LiNbO2 (P63/mmc), neutral H interstitial, under +1% of biaxial strain in the (0001) plane, 32-atom cell, from the pure elements; SevenNet-l3i5 (machine-learned potential); formation enthalpy: 1.91 eV
2H-tin disulfide (P-3m1), substitutional N on the S site, doped at 1 in 18, biaxially strained by +1.6% in the (0001) plane; SevenNet-l3i5 (machine-learned potential) (remark: doubtful: it includes the strain energy of another functional's geometry); energy of substitution: 2.51 eV
Ti3InO6 (R3); PBE; density: 5.191 g cm⁻³; mean nearest-neighbour distance: 2.021 Å; lattice constant a: 5.249 Å; cell parameter along the c axis: 14.26 Å; average nearest-neighbor distance around In (CN = 6): 2.232 Å; average nearest-neighbor distance around Ti (CN = 6): 2.072 Å
Ge3C (P63mc); PBEsol; lattice constant a: 3.594 Å; cell parameter along the c axis: 12.22 Å; density: 5.585 g cm⁻³; mean nearest-neighbour distance: 2.130 Å; closest atom–atom distance: 2.013 Å